Computed values

AlMe2(OiPr) adsorbed on amorphous InGaZnO4 with 6.9 OH per nm², coverage 0.86 per nm², intact; rev-vdW-DF2//r2SCAN+rVV10 (remark: not checked against measurements; one small patch, and a learned potential made the glass; counts from the monomer, though the vapour can be largely dimers; the surface is metastable, as it has a lower form; a bond of the surface opens); adsorption energy (negative if bound) -2.62 eV
amorphous SiO<sub>2</sub> with 4.1 OH groups per square nanometer, reaction O-H* + SiMe3(NC4H8) → O-SiMe2(NC4H8)* + CH4 (first ligand exchange), cell cross-section 1.45 nm² parallel to the surface; r2SCAN+rVV10 (remark: one patch of a glass that a learned potential made; the reference surface relaxed to a lower form); zero-point correction to the activation barrier (from the adsorbed state) -0.12 eV; zero-point correction to the transition-state energy (relative to the separated reactants) -0.08 eV; zero-point correction to the adsorption energy before reaction 0.04 eV; zero-point correction to the reaction energy (from the separated reactants to the separated products) -0.03 eV